Computed values

otherwise clean Si(001)-2×1, reaction SnCl3* → SnCl2* + Cl* (decomposition of an adsorbed fragment; the group's Cl moves to a surface Si atom that is three or more bonds from its site, and its Sn atom bonds to a surface Si atom that is three or more bonds from its site) at the two atoms of one dimer (Si-SnCl3 and Si-Cl), 2.36 nm² cell | rev-vdW-DF2//r2SCAN+rVV10 (remark: r2SCAN+rVV10 missed its lab check on barriers; a higher saddle may lie on the way; may be too high, as neighbouring dimers tilt alike at a saddle; the saddle covers only a later part of the step; the saddle covers only part of the step; the surface rearranged as it relaxed) | E$_{a}$,rev: -0.02 eV
α-cristobalite SiO2(101) with 4.9 F per nm², etch step (*O)3SiF + HF(g) + NH3(g) → (*O)2SiF2 + *OH + NH3(g) (HF breaking the Si-O back bond, with NH3 as the proton's relay), 1.63 nm² cell | HSE06-D3(BJ)//r2SCAN+rVV10 with a CCSD(T) cluster correction (remark: r2SCAN+rVV10 missed its lab check on barriers; a higher saddle may lie on the way; the saddle covers only a later part of the step; the saddle covers only part of the step) | E$_{a}$,rev (from adsorbed products): 0.55 eV
β-phase Si$_{3}$N$_{4}$ (0001) surface functionalized with fluorine at 6.0 atoms/nm² and NH at 6.0 groups/nm², etch step (*N)2SiF2 + HCl(g) → (*N)SiClF2 + *NH (HCl breaking the Si-N back bond; once the site has reacted with 1 HF; the site also has a dative bond to *NH2), simulation cell of 1.50 nm² | r2SCAN+rVV10 (remark: this method missed its lab check on barriers; other bonds change too) | E$_{a}$,rev: 2.95 eV